At the DFT-PBEsol level, Cl1 I1 Tl2 [No. 166] (lattice fixed to that of K2ClI) shows a lowest zone-centre optic mode frequency (negative when imaginary) of 34.61 cm^-1. According to SevenNet-l3i5 (machine-learned potential), löllingite-type RuAs2 has a lowest zone-centre optic mode frequency (negative when imaginary) of 84.32 cm^-1. At the SevenNet-l3i5 (machine-learned potential) level, LiRh [P-6m2] (-1% biaxial strain in the (0001) plane) shows a lowest zone-centre optic mode frequency (negative when imaginary) of 124.2 cm^-1. According to DFT-PBE, an isolated sheet of Al2 S1 Se1 (biaxial strain ε∥ = -1%) has a lowest zone-centre optic mode frequency (negative when imaginary) of 70.65 cm^-1.